Computed values

r2SCAN+U gives CaVSi2O6 [C2/c] a bulk over shear modulus of 1.80, a longitudinal sound speed of 7.54 km/s, a transverse sound speed of 4.26 km/s, a mean sound speed of 4.74 km/s, a Debye temperature of 629 K and a minimum lattice thermal conductivity of 1.8 W/(m K).